compound  system  theory  remark  result
the reaction AlH(CH3)2* → AlH(CH3)* + CH3* on Al/Rh-terminated RhAl(110)  -  RPBE//rev-vdW-DF2  this method puts whole depositions too far uphill; a bond is so stretched that an adsorbate may be little more than its pieces  ΔE_rxn (species adsorbed separately) -0.05 eV
organosilicate glass (SiCOH) with one methyl group to each Si (modelled as Si22C22O33H66)  reaction Si-O + NH3 → Si-NH2 + H-O of one molecule with one Si-O bond, lowest found in a search over such bonds  r²SCAN on r²SCAN+rVV10 geometries  the same calculation in r2SCAN+rVV10 missed its lab check on reaction energies; the glass is a bond-switching model  overall reaction energy from the free gas molecule and guest-free glass to the product (negative if downhill) 0.06 eV
the reaction CH2CC* → CHCC* + H* on Si-terminated TaSi2(10-12)  -  optB88-vdW//rev-vdW-DF2  not checked against measurements; the surface itself rearranges  ΔE_rxn (species adsorbed separately) -0.22 eV
hydrogenated amorphous silicon carbonitride (SiCN:H) with 21% H (modelled as Si46N32C26H28)  reaction Si-H + NH3 → Si-NH2 + H2 of one molecule with one Si-H bond, at one 1.49 Å bond picked for a low transition state, with the attacked Si bonded to 1 H and 3 C, and the leaving H to 1 Si  rev-vdW-DF2 on r²SCAN+rVV10 geometries  the same calculation in r2SCAN+rVV10 missed its lab check on reaction energies; the glass is a bond-switching model; this glass's gap and easiest reactions may be those of defects  E(reacted glass) + E(gas-phase by-product) − E(pristine glass) − E(gas-phase reactant) -0.55 eV